According to DFT-LDA, antimony substituting for germanium in SnGeSi6 (P-42m) (1 of 4 replaced) has an energy of substitution of 0.8 eV.